First-principles data

With GGA-PBEsol, we obtain for a (10-10) slab of Mn2Ge (#189) (d_slab = 22.3 Å) an average nearest-neighbor distance of 2.433 Å, a film thickness measured between the outermost atomic centers of 20.57 Å and a shortest interatomic distance of 2.354 Å. Calculations on a (11-20) slab of Y2SnN (#166) (d_slab = 7.0 Å) with mBEEF yield a DOS near EF (about ±0.2 eV) of 0.492 states/eV per atom. Calculations on the (001) surface of PdNi2B (Cmcm) (10.0 Å film) with HSE yield a theoretical band gap of 0.00 eV. With r2SCAN-L, we obtain for Ga_Ti in TiCu2Al (#225) (12.5% Ga doping) a DOS near EF (about ±0.4 eV) of 0.414 states/eV per atom. Calculations on Zr4PtSi (#124) with GAM yield a DOS near EF (about ±0.4 eV) of 0.963 states/eV per atom. Calculations on W_Mo (site 2 of 4) in VMo7 (#123) (1/28 substitution) with GGA-PBEsol yield a DOS near EF (about ±0.4 eV) of 0.562 states/eV per atom. With HSE, we obtain for MgAg2GeS4 (#82) a unit-cell edge length a of 5.774 Å and a c lattice constant of 10.84 Å. With r²SCAN, we obtain for Cr4Ni (#69) (remark: doubtful: a missing or small moment may come from starting with too little spin, or none) a formation energy per atom of 0.26 eV atom⁻¹.